Calculated properties

SrW$_{2}$O$_{6}$ (space group C2/m), V$_{\mathrm{O}}^{×}$ (site 1 of 2), 27 atoms/cell by DFT (PBEsol) => mean density of states in a window of roughly ±0.4 eV centred on E$_{F}$ 0.124 states/eV per atom
Hf$_{6}$NO(11-20) surface (space group R-3), slab thickness = 11.0 Å by r2SCAN meta-GGA => mean density of states in a window of roughly ±0.2 eV centred on E$_{F}$ 0.697 states/eV per atom
CrGeO$_{4}$(110) surface (space group I4$_{1}$md), slab thickness = 4.4 Å by BEEF-vdW => maximum local spin moment 1.908 Bohr magnetons
Ba$_{3}$Au$_{2}$In$_{7}$ (space group R-3m), Ga$_{\mathrm{Au}}$, with 25% gallium by r2SCAN meta-GGA => mean density of states in a window of roughly ±0.4 eV centred on E$_{F}$ 0.428 states/eV per atom
In$_{3}$Ga$_{2}$P$_{4}$Sb(11-20) surface (space group R3m), slab thickness = 6.2 Å by N12-SX => electron affinity χ 4.3 eV
NiAs-type BaO (space group P63/mmc), (10-10) surface, 16.2 Å film by DFT-LDA => ionization potential 2.2 eV; vs measured: BaO (Fm-3m): ionisation energy = 5 eV (photoemission threshold)
Ta2BP (space group P63/mmc), (11-20) surface, 8.3 Å film by HSE06 hybrid DFT => calculated band gap 0.0 eV
Zr3CN2 (space group P-6m2), Si substituting for C, 1 in 6 by r2SCAN meta-GGA => mean density of states in a window of roughly ±0.4 eV centred on E$_{F}$ 0.263 states/eV per atom
Y3ScO6 (space group Cmc21), Al substituting for Sc, 1 in 4 by r2SCAN meta-GGA (remark: doubtful: two programs disagree under PBEsol) => energy of substitution 1.3 eV
RhCo$_{2}$Pt (space group I-4m2) by DFT (PBEsol) => softest optical mode frequency at q = 0 (negative if unstable) 149.7 cm^-1
BaCu$_{2}$Se$_{2}$(11-20) surface (space group P-3m1), slab thickness = 6.3 Å by MS-B86bl (remark: doubtful: it includes the strain energy of another functional's geometry) => specific surface energy 0.1 J/m2
Zr2In (space group P63/mmc), neutral H interstitial, 36-atom cell by N12 => mean density of states in a window of roughly ±0.4 eV centred on E$_{F}$ 1.017 states/eV per atom
MgY$_{2}$Pd$_{3}$Al$_{4}$ (space group P-4m2), Cu$_{\mathrm{Pd}}$ (8-fold site), on 1 of 12 sublattice sites by HSE06 hybrid DFT => mean density of states in a window of roughly ±0.4 eV centred on E$_{F}$ 0.476 states/eV per atom
Ru$_{4}$PdSi$_{5}$(110) surface (space group P4/mmm), slab thickness = 6.2 Å by optB88-vdW => WF 5.2 eV
Pt$_{3}$ZnSb$_{2}$ (space group Cmcm) by r2SCAN meta-GGA => B$_{0}$ 138 GPa
Cd$_{5}$ZnSe$_{6}$(10-10) surface (space group P31m), slab thickness = 19.1 Å by HSE06 hybrid DFT => electron affinity χ 4.2 eV
Y$_{6}$SiTe$_{3}$S$_{2}$(010) surface (space group C2/m), slab thickness = 12.2 Å by DFT (PBEsol) => WF 2.9 eV
Au$_{3}$CuGa$_{2}$(001) surface (space group Pmmn), slab thickness = 10.8 Å by DFT (PBEsol) => specific surface energy 1.1 J/m2
K$_{2}$NaScF$_{6}$ (space group I4/m) by optPBE-vdW => calculated E$_{g}$^dir 7.131 eV
Y$_{2}$Zn$_{3}$Ge (space group Fmmm) by DFT (PBEsol) => mean density of states in a window of roughly ±0.4 eV centred on E$_{F}$ 0.517 states/eV per atom
ruthenium(IV) oxide (space group P4$_{2}$/mnm), Zr$_{\mathrm{Ru}}$, on 1 of 8 sublattice sites by PET-OMAD-S (machine-learned potential) => energy of substitution -5.7 eV
Ta$_{4}$CN(010) surface (space group C2/m), slab thickness = 6.2 Å by r²SCAN+D3(BJ) => WF 3.7 eV
Ir$_{3}$Zn$_{7}$(100) surface (space group C2/m), slab thickness = 13.3 Å by optB88-vdW => calculated band gap 0.0 eV
Ta2BSe2 (space group R-3m) by LDA (VWN) => calculated band gap 0.0 eV
Sc2Zr3Zn2 (space group R3m), Au substituting for Zn (next to 4 Sc, 3 Zn and 4 Zr), 1 in 8 by r2SCAN meta-GGA => unit cell dimension a 4.829 Å, cell length c 21.61 Å, average of the 11 shortest interatomic distances from the doping site 3.040 Å, lattice volume change on a per-atom basis 0.374 %
Fr$_{2}$PdH$_{6}$ (space group Fm-3m), V$_{\mathrm{H}}^{×}$, 36 atoms/cell by MS0 (remark: doubtful: differences from other cells or methods may come from unequal k-meshes, smearings or other settings) => maximum local spin moment 0.346 Bohr magnetons
Cr$_{4}$AuGeC$_{2}$(11-20) surface (space group P-6m2), slab thickness = 7.2 Å by r2SCAN meta-GGA (remark: doubtful: it includes the strain energy of another functional's geometry) => specific surface energy 1.5 J/m2
ZrAu$_{2}$(100) surface (space group I4/mmm), slab thickness = 8.9 Å by BEEF-vdW => mean density of states in a window of roughly ±0.2 eV centred on E$_{F}$ 0.694 states/eV per atom
Rh$_{2}$CoSb(100) surface (space group I4/mmm), slab thickness = 5.9 Å by PBEsol+DMFT => calculated band gap 0.0 eV
Ba2AuN (space group R-3m), Ge substituting for N, 1 in 13 by DFT (PBEsol) (remark: doubtful: this method may have relaxed the cell to another structure than the given one) => calculated largest energy gap near the Fermi level 0.258 eV, calculated electronic gap between occupied and empty levels 0.000 eV
Mg$_{4}$La$_{2}$PtCu (space group Amm2) by DFT (PBEsol) => mean density of states in a window of roughly ±0.4 eV centred on E$_{F}$ 0.605 states/eV per atom
RbWCl$_{6}$ (space group R-3m), vanadium substituting for W, on 1 of 4 sublattice sites by DFT (PBEsol) => spin polarisation near the Fermi level 60.25 %, total spin moment per cell 3 Bohr magnetons, maximum local spin moment 0.765 Bohr magnetons